Computed values

We ran HSE06 on Ga on Ge's site next to interstitial F in diamond-cubic Ge (space group Fd-3m) (at the measured lattice, charge 0, C1 but nearly Cs symmetry, local vibrational mode: the highest of 2, mainly a stretch of Ge-F) and found that its ω_harm (64-site cell, 1 k-point) is 554 1/cm.
When a complex of a Ga-on-Zr substitution and a La-on-Zr substitution in monoclinic ZrO2 (charge state -2) is calculated with r²SCAN (remark: such values missed their lab check), the defect-induced change in the 1s binding energy of one oxygen atom 4.3 Å from the center of the defect (initial-state model, relative to the perfect crystal) is -0.55 eV.